crystal & space group & system & method & remark & result & lab value \\
\hline
Y2VAsO8 & I-4m2 & - & DFT (PBEsol) & - & incompressibility 137 GPa & - \\
HfZrO4 & I41/amd & neutral Zr-on-Hf antisite, 24-atom cell & GW (G0W0 from r2SCAN) & - & computed largest energy gap near the Fermi level 5.003 eV; computed electronic gap between occupied and empty levels 5.003 eV & - \\
ZnAl3 & - & film with its surfaces parallel to the (110) planes, film thickness ~8 Å, {100}-oriented with respect to the parent cubic axes, Cd in place of the outermost Al & hybrid DFT (HSE06) & - & computed band gap 0.00 eV & - \\
Rh8Cu & I4/mmm, tetragonal & (110) surface, film thickness 11.3 Å & r2SCAN+SOC & - & average DOS within approximately ±0.2 eV of the Fermi level 1.591 states/eV per atom & - \\
Pd3AuIn & Cmcm, orthorhombic & (100) surface, film thickness 6.9 Å & hybrid DFT (HSE06) & - & computed band gap 0.00 eV & - \\
Ni3PtSi4 & Pm, monoclinic & - & DFT (PBEsol) & - & aggregate shear-wave velocity VS 3.292 km/s; θD from elastic constants 470.4 K & - \\
akimotoite (MgSiO3) & R-3 & Ca substituting for Mg, 1 in 8 & DD-r2SCANH & - & computed largest energy gap near the Fermi level 9.974 eV; computed electronic gap between occupied and empty levels 9.974 eV & undoped MgSiO3 (enstatite, Pbca): band gap 8.8 eV (300 K, normal-incidence specular reflectance) \\
Zn2PAt & I-42d & (110) surface, 8.5 Å film & mBEEF & doubtful: it includes the strain energy of another functional's geometry & specific surface energy 0.33 J/m^2 & - \\
Ni8In & I4/mmm & (100) surface, 7.6 Å film & DFT (PBEsol) & - & specific surface energy 2.54 J/m^2 & - \\
Ti2MoAu & P4/mmm & (110) surface, 6.8 Å film & mBEEF & - & average DOS within approximately ±0.2 eV of the Fermi level 0.856 states/eV per atom & - \\
Ba4As2O & I4mm, tetragonal & (100) surface, film thickness 10.1 Å & N12-SX & - & IP 2.03 eV & - \\
Pt4CuGa & C2/m, monoclinic & (100) surface, film thickness 16.5 Å & DFT (PBEsol) & - & WF 5.65 eV & - \\